Calculated properties

At the DFT-r2SCAN level, Hf6CN5 in C2/m shows an atomic volume of 11.6 Å³/atom. At the PW91 level, a sheet of Cr2BrCl5 (remark: doubtful: the cell and its end members may not have kept one structure) shows a ΔE<sub>mix</sub> vs. isostructural 2D CrCl<sub>3</sub> and 2D CrBr<sub>3</sub> of 2.025 meV per atom.